DFT results

With HSE06, with r²SCAN's spin-orbit correction, we obtain for CaGa₂I₆ in R3 a calculated absorber energy bandgap (Eg) in the photodiode of 3.22 eV.
Calculations on LiMg₂GaSe₄ in Pmn2₁ (temperature: 900, bands: hse06, carriers: holes, doping: 19) with AMSET without the carriers' screening of phonons (r²SCAN's bands fitted to HSE06's, with spin-orbit coupling) yield a p-type Seebeck coefficient S (10¹⁹ cm⁻³, 900 K, AMSET) of 493 μV K⁻¹, a (S²σ)_max for hole doping (AMSET, T = 900 K) of 3.6 μW/(cm K²), a doping-optimised p-type AMSET power factor along the most favourable axis at 900 K of 4.6 μW/(cm K²), an AMSET p-type PF_best/PF_worst at 900 K and the optimal doping for the best axis of 1.7 and a ZT_max (p-type, T = 900 K, κph assumed) of 0.29.
With HSE06, we obtain for K3Nb(O2)4 in I-42m a calculated energy gap of 4.6 eV.
With G0W0@r²SCAN, we obtain for CsSn₆Te₈ in C2/m (start: r²SCAN) a G_0W_0(r²SCAN) QP spectral weight Z at the Fermi energy of 0.705, a band narrowing at EF from r2SCAN to G0W0 of -1 % and a G0W0 occupied bandwidth (r2SCAN starting point) of 7.99 eV.
Calculations on the (102) face of MgCdZn₂O₄ in I-42m with r2SCAN yield a valence band maximum below the vacuum level of 5.8 eV.
Calculations on Hf4ON in P21/c with r2SCAN yield a bulk modulus B of 188 GPa.
With r2SCAN, we obtain for the (110) surface of PmMg in Pm-3m an E_surf of 1.0 J/m².
Calculations on the (10-10) surface of BiSc3Te2 in P63/mmc with r2SCAN yield a workfunction of 4.0 eV.
With ensemble Monte Carlo (on r²SCAN's valleys corrected by HSE06, with an input set by hand), we obtain for AgZn2GaSe4 in I-42m (bands: hse06, direction: fastest, kelvin: 300, field: 100, length: 50, height: 0.9) (remark: with an input chosen by hand) a peak electron drift velocity of 1.75 10⁷ cm/s, a field strength at which the electron drift velocity rises to 90% of its maximum of 17 kV/cm, a field Ep at the maximum of the electron velocity-field characteristic of 22 kV/cm, a (v_peak − vd(2E_peak))/v_peak for electrons of 39 %, an electron drift velocity at 100 kV/cm of 0.59 10⁷ cm/s and an average electron energy at 100 kV/cm of 0.829 eV.
With r²SCAN with independent particles and HSE06's gap, we obtain for Ca₂Sn₃O₈ in C2/m a Vd of 41.7, a spread of the absorption onset energy E_onset between polarisations of 0.23 eV, an ion-clamped dielectric constant within the independent-particle approximation (IPA) of 3.30, a theoretical maximum solar cell efficiency for a film 500 nm thick of 0.0 % and an optical absorption coefficient α at 589 nm of 0.00 per μm.
With Boltzmann equation in the hybrid HSE06, we obtain for CuInSnS₄ in Imma a relative coherence contribution to the lattice thermal conductivity at 300 K (BTE, HSE06) of 10.24 %, a ratio of κL along the most conductive direction to that along the least conductive at 300 K (Boltzmann transport, HSE06) of 1.50, a lattice thermal conductivity along the least conductive direction at 300 K (BTE, HSE06) of 1.88 W/m-K, a mean frequency-normalised phonon linewidth at 300 K from HSE06 Boltzmann transport of 3.90 % and a HSE06 lattice thermal conductivity κ_lat at 300 K, averaged over x, y and z of 2.42 W/m-K.
With vdW-DF3-opt2, we obtain for CaSb₂Te₄ in R-3m a volume per atom of 33 Å^3/atom.
With r2SCAN, we obtain for the (011) face of Al₈GeO₁₄ in Pmc2₁ (remark: may be polar) an E_surf of 1.3 J/m².
With r²SCAN with the coupling to phonons, we obtain for Sc₂TcGe₂ in P4/mbm a Sommerfeld constant from r2SCAN with any spin-orbit coupling correction included of 8.59 mJ/(mol K²).
Calculations on SrSbO₂Cl in Cmcm with G0W0@r²SCAN, with spin-orbit coupling where it matters, at 300 K yield a DOS mass of holes mdh from G0W0 quasiparticle bands of 6.09 m_0.
Calculations on AgBe₂GaTe₄ in I-42m with r²SCAN+rVV10 yield a κ_lat along the a axis at 300 K from the phonon Boltzmann equation in r2SCAN of 7.60 W/m-K, a lattice thermal conductivity along the b axis at 300 K (BTE, r2SCAN) of 7.60 W/m-K, a lattice contribution to the c-axis thermal conductivity at 300 K from Boltzmann transport theory at the r2SCAN level of 6.02 W/m-K, a MFP below which phonons contribute 50% of κ_lat at 300 K (r²SCAN, BTE) of 117.1 nm, a directionally averaged lattice thermal conductivity κl at 300 K for a monoisotopic composition (Peierls–Boltzmann equation, r2SCAN) of 7.26 W/m-K and a four-phonon scattering fraction for heat-carrying modes at 300 K from the Boltzmann transport equation with r2SCAN of 15.1 %.